crystal & space group & system & functional & OH adsorption energy from a machine learning potential (structure relaxed with that potential, not DFT) [eV] \\
\hline
AlVO3 & R-3, rhombohedral & (01-12) surface plane & learned potential, on a structure that it relaxed and DFT didn't & -0.49 \\
Ti2TaPt5 & Ibam, orthorhombic & (101) surface plane, slab: large & learned potential, on a structure that it relaxed and DFT didn't & -1.833 \\